Mg4As2Se (P-6m2, No. 187) by revPBE+D3(BJ) → volume 26.9 Å³/atom
ordered W0.5Mo0.5AsI (P-6m2, No. 187) by DFT (LDA) → density of states within about 0.2 eV of the Fermi level 0.763 states/eV per atom